First-principles data

formula, theory, work of separation (WoS) [J/m²], shortest interfacial contact distance [Å], interface dipole [eV]
Ba4As2O(001) [I4/mmm]/Sb2S3(100) [Pnma] junction, r²SCAN+rVV10, 0.818, 2.57, -1.23